DFT results

Crystal; System; Theory; Remark; Energy barrier measured from the isolated adsorbed reactants [eV]
reaction Ir(CH2CHCHCH2)(Cp)* + O* → Ir(Cp)* + CH2CHCHCH2O* on Ir(211) precovered with 7.7 O per nm²; A = 1.82 nm²; RPBE//rev-vdW-DF2; "the barrier may be too high, as the path starts above the reactants' lowest state; the barrier may be too low, as DFT didn't follow the whole path; DFT didn't follow the whole path"; 1.64